Calculations on an N atom (bonded to O of the surface) of reacted NF3 (split into NO (with O from the slab, with no bond to the surface) and 3 × F (on Hf)) on amorphous HfO2 bearing 6.7 fluorine atoms per square nanometer (surface concentration Γ = 0.84 nm⁻²) with r2SCAN+rVV10 (remark: one small patch, and a learned potential made the glass; the surface is metastable, as it has a lower form; other products may be lower) yield an adsorbate–surface N–O bond length of 1.09 Å and a vertical offset Δz from the highest non-H atom of the pre-adsorption surface of -0.2 Å.
With r2SCAN+rVV10, we obtain for the reaction H2Se(g) → SeH* + H* (dissociative adsorption; SeH goes to the Si adatom and H to the Si rest atom) at an adatom and the nearest rest atom (bare Si and bare Si) on clean Si(111)-(2×2) with adatoms (A = 1.54 nm² per surface cell) (remark: not checked against measurements; its electronic state is in doubt; the surface has already gained unpaired spins) an E_ads of the unreacted molecule (negative = bound) of -0.35 eV.
With PBE0-D3(BJ) on r2SCAN+rVV10 geometries, we obtain for the reaction Si-O + HCl → Si-Cl + H-O of one molecule with one Si-O bond in amorphous SiO2 of ordinary density, built by bond switching (at one 1.63 Å bond picked for a low product, with the attacked Si bonded to 4 O, and the leaving O to 2 Si at an angle of 130° to the bond) (remark: barely checked against measurements; the glass is a bond-switching model; probably about 0.2 eV too low, to judge by coupled cluster on molecules) a reaction barrier measured from the free molecule and the empty glass of 0.81 eV and an energy barrier relative to the most stable pre-reaction complex at the bond of 1.11 eV.